Computed values

* uncovered (100) face of copper, intact adsorbed Mo(CO)6, adsorbed at a surface density of 0.99 × 10¹⁴ per cm²: r2SCAN on r2SCAN+rVV10 geometries (remark: at best metastable, as a reacted form is lower) Φ_(surface+adsorbate) 4.71 eV